Simulation summary

CaMgCr4O8 [#216] / DFT-r2SCAN (remark: not the ground state; doubtful: it includes the strain energy of another functional's geometry) / alloy formation enthalpy from the Fd-3m parent compounds MgCr2O4 and CaCr2O4: 15.51 meV atom⁻¹